DFT results

Crystal & Symmetry & Method & Magnetic moment per atom [μ_B/atom] \\
\hline
IrAsS & Pmn21 & DFT-r2SCAN & 0.0 \\